With HISS, we obtain for interstitial H in the near-interface region of the HfO2/GaAs(110) system (0.0 Å into the GaAs from interface 2, the lower (110) face of GaAs against HfO2, bonded to 1 H at charge +1, bonded to 1 Hf at charge -1) (remark: one site in one model; the defect moves or rebonds away from this site; the same calculation in HSE06 missed its lab check) a transition level above valence band of GaAs (+1/-1) of 1.05 eV. Calculations on an As vacancy in the interface region of Al2O3 on As-terminated GaAs(001) (6.5 Å into the GaAs from interface 1, the upper As-terminated (001) face of GaAs against Al2O3, at a site bonded to 4 Ga) with TASK (remark: one site in one model; a metastable level in HSE06; the same calculation in HSE06 missed its lab check) yield a transition level above valence band of GaAs (+1/0) of 0.62 eV.